Crystal & Case & Method & Remark & Result \\
\hline
polar orthorhombic (Pca21) Hf0.5Zr0.5O2 & stress-free, one quasi-random Hf16Zr16O64 cell, single domain, axis 1 the long one and 3 along the polarization as counted from fluorite & r2SCAN meta-GGA & not checked against measurements & C44 92 GPa; C55 89 GPa; C66 130 GPa \\
an O vacancy holding one H in amorphous In-Zn oxide (In:Zn = 1:1) & charge -1, with H bonded to Zn at 1.83 Å, In at 1.95 Å, In at 2.00 Å, and 2.36 Å from the nearest O & r2SCAN meta-GGA & a learned potential made the glass; this method's wavenumbers just missed their lab check & highest harmonic wavenumber of H 1306 cm-1; H Bader charge -0.47 e \\
Si(100)-(2×1), with one H on each dimer atom & reaction Si-H* + GaMe3 → Si-GaMe2* + CH4 (ligand exchange on a hydrogen-ended surface), 1.18 nm² cell & ωB97M-V//r2SCAN+rVV10 with a CCSD(T) cluster correction & not checked against measurements & activation barrier relative to the adsorbed state 1.31 eV; transition state energy with respect to the isolated reactants 0.82 eV; reverse activation energy from the adsorbed products 1.93 eV; overall energy barrier including desorption (largest rise from any state to a later one) 1.31 eV \\
bare Mo(110) & tetraisopropoxohafnium adsorbed, 1.54 nm² cell & r2SCAN+rVV10 & - & adsorption-induced dipole moment per cell, positive if its positive end points away from the surface 1.14 e Å; adsorbate-induced work function shift -1.37 eV; zero-point energy correction to the adsorption energy -0.05 eV; adsorption entropy ΔS$_{ads}$ at 250 °C and 1 bar, harmonic approximation -282 J/(mol K) \\